Relaxed structures from a DFT study of C on Si's site next to F on C's site in SiC (P63mc); 4H polytype, on the Si site with 4 C at 1.89 to 1.90 Å

They can include metastable forms, forms that only their symmetry keeps from distorting, and reference structures, such as a clean host or a free molecule. Many lattices were held, and may come from another functional. Learned potentials proposed many of the starting structures, and made any amorphous part.

A supercell with the defect (80 C, 1 F and 79 Si atoms, charge -3), relaxed in r2SCAN:
160
Lattice="-6.1558 10.6622 0 7.6948 -2.6655 -10.0772 -12.3116 -5.3311 0" pbc="T T T"
Si 6.156 0 -10.075
C -6.157 -5.331 -8.191
C -3.077 -5.333 -8.192
C -7.694 -2.668 -8.188
C -4.615 -2.662 -8.188
C -1.538 -2.665 -8.19
C 1.54 -2.663 -8.185
C 4.615 -2.666 -8.195
C -9.236 0 -8.189
C -6.166 0.001 -8.198
C -3.074 0.007 -8.201
C 0.003 -0.001 -8.186
C 3.072 0.003 -8.198
C -10.777 2.667 -8.189
C -7.702 2.659 -8.199
C -4.644 2.651 -8.165
C -1.511 2.653 -8.162
C 1.543 2.663 -8.185
C -6.149 5.334 -8.202
C -0.002 5.332 -8.191
C -3.076 5.362 -8.16
Si 0.001 -3.558 -7.558
Si -7.695 -0.888 -7.559
Si -4.617 -0.867 -7.582
Si -1.542 -0.883 -7.562
Si 1.536 -0.888 -7.557
Si 4.608 -0.892 -7.562
Si -9.236 1.781 -7.555
Si -6.162 1.779 -7.55
Si -3.078 1.793 -7.57
Si 3.078 1.776 -7.555
Si -7.683 4.436 -7.567
Si -4.61 4.437 -7.564
Si -1.546 4.437 -7.563
Si 1.534 4.442 -7.559
Si -0.005 7.108 -7.556
Si -4.617 -6.217 -7.539
Si -6.156 -3.557 -7.549
Si -3.075 -3.559 -7.55
Si 0.001 1.776 -7.546
Si -3.079 7.111 -7.541
C -7.71 -6.223 -5.699
C -9.23 -3.555 -5.66
C -6.152 -3.551 -5.661
C -3.083 -3.551 -5.661
C -10.773 -0.889 -5.661
C -7.697 -0.888 -5.663
C -1.543 -0.884 -5.665
C 1.533 -0.887 -5.662
C -4.619 -0.844 -5.702
C -12.315 1.781 -5.662
C -9.238 1.779 -5.662
C -6.169 1.78 -5.656
C -3.075 1.79 -5.665
C -10.774 4.445 -5.661
C -7.681 4.438 -5.703
C -4.615 4.447 -5.662
C -1.535 4.449 -5.659
C -6.16 7.11 -5.662
C 0.01 1.774 -5.647
C -3.081 7.117 -5.648
Si -4.617 -2.618 -5.103
Si -9.229 -5.338 -5.029
Si -6.161 -5.344 -4.978
Si -10.766 -2.668 -5.032
Si -7.684 -2.67 -5.028
Si -1.55 -2.668 -5.032
Si -12.311 0.008 -5.035
Si -9.233 0.005 -5.035
Si -6.161 0.013 -5.041
Si -3.077 0.019 -5.049
Si -0.002 -0.001 -5.032
Si -13.853 2.678 -5.023
Si -10.775 2.681 -5.023
Si -7.699 2.679 -5.026
Si -4.622 2.671 -5.044
Si -1.534 2.673 -5.041
Si -9.225 5.316 -4.981
Si -6.161 5.326 -5.032
Si -3.078 5.335 -5.037
Si -4.621 7.998 -5.032
C -4.613 -2.424 -3.246
C -6.161 0.018 -3.154
C -3.069 0.044 -3.157
C -4.617 2.669 -3.152
C -12.511 5.206 -3.218
C -9.028 5.2 -3.223
C -9.278 -5.324 -3.145
C -10.775 -2.666 -3.145
C -7.693 -2.671 -3.147
C -12.303 -0.001 -3.147
C -9.233 -0.007 -3.147
C -0.019 -0.002 -3.144
C -13.863 2.623 -3.14
C -7.687 2.63 -3.142
C -10.773 2.662 -3.147
C -1.532 2.677 -3.149
C -6.114 5.342 -3.146
C -3.067 5.318 -3.147
C -7.7 7.995 -3.149
C -4.62 7.996 -3.146
F -10.727 6.882 -2.83
Si -10.787 -4.45 -2.52
Si -7.664 -4.486 -2.533
Si -12.306 -1.77 -2.519
Si -9.227 -1.786 -2.519
Si -6.182 -1.74 -2.515
Si -3.046 -1.722 -2.52
Si -13.85 0.878 -2.521
Si -10.767 0.903 -2.523
Si -7.691 0.892 -2.522
Si -4.622 0.898 -2.523
Si -1.538 0.906 -2.52
Si -15.382 3.555 -2.529
Si -12.317 3.592 -2.534
Si -9.228 3.593 -2.534
Si -6.169 3.561 -2.531
Si -3.08 3.553 -2.522
Si -7.725 6.177 -2.534
Si -4.603 6.214 -2.523
Si -6.164 8.875 -2.519
C -10.779 -4.444 -0.623
C -12.311 -1.777 -0.624
C -9.233 -1.779 -0.624
C -6.151 -1.778 -0.628
C -13.849 0.882 -0.622
C -10.77 0.887 -0.624
C -7.691 0.885 -0.621
C -4.619 0.889 -0.626
C -1.542 0.891 -0.624
C -12.313 3.55 -0.625
C -15.391 3.552 -0.631
C -9.229 3.552 -0.625
C -6.158 3.555 -0.628
C -3.079 3.552 -0.624
C -13.854 6.215 -0.626
C -7.691 6.217 -0.624
C -4.611 6.218 -0.622
C -9.234 8.887 -0.631
C -6.156 8.884 -0.622
C -10.772 6.214 -0.394
Si -10.771 -2.668 0.001
Si -7.684 -2.679 -0.014
Si -15.388 0 0
Si -12.307 0.003 0
Si -9.233 -0.001 -0.003
Si -6.156 -0.011 0
Si -3.083 -0.011 -0.002
Si -13.841 2.675 -0.013
Si -10.769 2.684 -0.021
Si -7.707 2.673 -0.007
Si -4.626 2.668 -0.006
Si -15.379 5.331 -0.01
Si -6.168 5.335 -0.006
Si -12.269 5.352 -0.018
Si -9.277 5.352 -0.019
Si -10.771 7.938 0.001
Si -7.703 7.983 -0.012
Si -4.614 7.997 -0.005
Si -6.158 10.66 0.001
